At the DFT (LDA) level, orthorhombic K4F3Br in #47 shows an electron effective mass of 0.49 m₀.

At the GFN1-xTB (tight binding) level, 6H-SiC shows an electron effective mass of 0.61 m₀. As measured, SiC (P63mc) has an electron mass of 0.69 m_e (6H).

According to DFT (r2SCAN), monoclinic GaAlSc2N4 in #6 has an electron effective mass of 0.34 m₀.

According to hybrid DFT (HSE06), Na2YBiTe4 in P2/m (remark: doubtful) has an electron effective mass of 0.20 m₀.

According to DFT-PBEsol, triclinic CsH5P2O8 in #2 (-1.5% biaxial strain in the (100) plane) has an electron effective mass of 0.50 m₀.

According to DFT-PBEsol, orthorhombic TaNaLi2Se2S2 in #42 has an electron effective mass of 0.96 m₀.

At the GLLB-SC level, wurtz-stannite GaCd2AgS4 (-3.6% uniaxial strain along [001]) shows an electron effective mass of 0.18 m₀.

At the DFT-PBEsol level, rhombohedral CaBa2B6O12 in #148 shows an electron effective mass of 0.54 m₀.

At the DFT-PBEsol level, Ba3RhC3N3 in P63/m (-1.6% uniaxial strain along [11-20]) shows an electron effective mass of 0.75 m₀.

According to r2SCAN+rVV10, triclinic C8H7ClO2Ru in #2 (remark: doubtful) has an electron effective mass of 3.07 m₀.

At the DFT-PBEsol level, rhombohedral TaBiBa2O6 in #148 (-2.4% uniaxial strain along [11-20], other dimensions held) (remark: doubtful: the cells may differ in a second way, such as a distortion that only some of them made, so their differences needn't come from the stated change) shows an electron effective mass of 0.47 m₀.

According to SOGGA11, trigonal FeC6Ge2N6 in #147 (remark: doubtful) has an electron effective mass of 1.98 m₀.

At the LAK level, Mg2CdZnS4 in P3m1 (+1.2% biaxial strain in the (0001) plane) shows an electron effective mass of 0.27 m₀.

According to TASK, CaAs2O4 in I4/mmm has an electron effective mass of 0.31 m₀.

According to rVV10, monoclinic C3H5AuClN in #11 (at 2 GPa) has an electron effective mass of 1.94 m₀.

At the DFT-PBEsol level, Sr4Ca2SnGeSe8 in C2/m (+2.4% shear strain between [001] and [010]) (remark: doubtful) shows an electron effective mass of 0.28 m₀.

According to GLLB-SC, C6H14S5 in C2 (at 3 GPa) has an electron effective mass of 1.19 m₀.

According to DFT-PBEsol, trigonal Zn3Mg3Se4Te2 in #156 (on the lattice of Mg3Cd3Se4Te2) has an electron effective mass of 0.10 m₀.

At the DFT (LDA) level, orthorhombic Ga2STe2 in #44 (+0.75% biaxial strain in the (100) plane) shows an electron effective mass of 0.15 m₀.

At the DFT (LDA) level, triclinic C4H8N10O8 in #2 (+0.8% biaxial strain in the (010) plane) (remark: doubtful) shows an electron effective mass of 4.50 m₀.

According to r2SCAN+D3(BJ), triclinic C4H4O2 in #2 (at 2 GPa) has an electron effective mass of 2.63 m₀.

At the TM level, trigonal Sb4TeSe3I4 in #156 shows an electron effective mass of 1.34 m₀.

According to DFT-PBEsol, rhombohedral Ni3CaSiGe3O12 in #148 (remark: doubtful: the cell isn't fully relaxed) has an electron effective mass of 3.80 m₀.

At the vdW-DF-C09 level, rhombohedral Cd4MgSSe4 in #160 shows an electron effective mass of 0.09 m₀.